Simulation summary

[r2SCAN+rVV10] WMoS2Te2 (P3m1), neutral Mo vacancy, 24-atom cell: calculated electronic gap between occupied and empty levels = 0.000 eV
[vdW-DF-cx] PtS4Se2Sn2 (P-3m1), P incorporated on the S sublattice (next to 3 Sn), substituted fraction x = 1/16: calculated electronic gap between occupied and empty levels = 0.000 eV